Computed values

| Crystal | Case | Method | Remark | Result |
|---|---|---|---|---|
| HCHO* → CH2* + O* on acac-precovered Mo(110) (2.3 acac/nm²) | 1.75 nm² cell, acac: acetylacetonate | harmonic transition-state theory on rev-vdW-DF2 | this method missed its lab check on clean surfaces' barriers; the layer has a lower arrangement that the search missed; any barrier to entering the layer is left out | log10 of the reaction probability per collision from the gas (300 °C, if the layer doesn't block it) 0.0 |
| the reaction HCHO* → HCO* + H* on Ru(0001) precovered with 2.9 PF3 per nm² | 1.02 nm² cell | harmonic transition-state theory on optB88-vdW//rev-vdW-DF2 | the same calculation in rev-vdW-DF2 missed its lab check on clean surfaces' barriers; any barrier to entering the layer is left out | log10 of the reaction probability per collision from the gas (300 °C, if the layer doesn't block it) 0.0 |
| reaction Ir(Me-amd)(CO)2* → Ir(CO)2* + Me-amd* on Ir(111) precovered with 7.4 Si per nm² | 1.61 nm² cell, Me-amd: N,N'-dimethylacetamidinate | harmonic transition-state theory on optB88-vdW//rev-vdW-DF2 | the same calculation in rev-vdW-DF2 missed its lab check on clean surfaces' barriers; the barrier may be far too high, as the path may not begin at the reactant's lowest pose; the path may rise further; only an estimate, as no saddle converged; may be too fast, as any rise to the separated fragments isn't counted | log10 of the reaction probability per collision from the gas (300 °C) 0.0 |
| cleavage of HCOOH* into HCOO* and H* on the (111) face of rhodium predosed with 2.5 Me-amd per square nanometre | 1.57 nm² cell, Me-amd: N,N'-dimethylacetamidinate | harmonic transition-state theory on rev-vdW-DF2 | this method missed its lab check on clean surfaces' barriers; any barrier to entering the layer is left out | log10 of the reaction probability per collision from the gas (300 °C, if the layer doesn't block it) 0.0 |